First-principles data

Crystal & Symmetry & System & Method & Remark & Theoretical lowest direct bandgap [eV] \\
\hline
Ga$_5$N$_2$PAs$_2$ & R3m, #160 & (11$\bar{2}$0) slab, film 5.5 angstroms in thickness & DFT-HSE06 & doubtful: the cell's symmetry or starting geometry may have kept it from a lower structure & 1.256 \\
Zr$_3$SSe$_5$ & P31m, #157 & 2D slab, 1 ML & HSEsol & - & 1.935 \\